DFT results

* rhombohedral potassium sodium niobium oxide (KNaNb2O4) in R-3m: r2SCAN+rVV10 density 5.54 g/cm³, energy above competing phases 25 meV/atom, cohesive energy 5.80 eV/atom